DFT results

Within r²SCAN, AlSb (P42/mnm) is found to have a formation energy of -0.19 eV/atom. When AlSb (F-43m) is measured, the formation enthalpy is -50.2 kJ/mol. Na$_2$RbP (R-3m, No. 166) was studied in BEEF-vdW, where its bulk modulus equals 14 GPa. Within MACE-MPA-0+D3(BJ) (machine-learned potential), ordered InSe$_{0.25}$S$_{0.75}$ (Cm, No. 8) is found to have a bulk modulus of 36 GPa. Within PBEsol+DMFT, RhCo (Amm2, No. 38) (in the FeCo lattice) (remark: doubtful: the result may owe much to the strain of another method's geometry) is found to have a largest lasting moment of a d shell in the paramagnet of 0.374 μB and a mass enhancement of the quasiparticles of 1.460.